formula  symmetry  system  method  remark  result
loss of one H atom from adsorbed CH$_3$C(C)CH$_3$ to the surface, forming CH$_3$C(C)CH$_2$* and H*, on Al-terminated Al$_3$Ti(110)  -  -  optB88-vdW//rev-vdW-DF2  the same calculation in rev-vdW-DF2 missed its lab check  E$_a$ from the adsorbed reactant 1.18 eV
niobium  Im-3m, #229  -  TASK  not checked against measurements  ρ₀λ figure of merit in the constant-mean-free-path approximation 3.96 ×10⁻¹⁶ Ω m²
Σ25 [001] symmetrical tilt boundary on the (430) plane in face-centred cubic gold  -  -  RPBE  not checked against measurements; may depend on the cell's size  work of separation per unit area 1.09 J m⁻²
Ge-Si bond breaking by F⁻(aq) in SiGe modeled as a GeH$_3$-SiH$_3$ cluster  -  1 M etchant, +3 explicit H2O, direct reaction, no adduct formed  LC-ωPBE-D3(BJ)/SMD//B3LYP-D4  this method missed its lab check; the change with temperature is unreliable; ωB97M-V's barriers for Ge and SiGe are far above those from measured etch rates  log10 of the Eyring rate constant per bond (s⁻¹) at 80 °C and 1 M etchant -15.1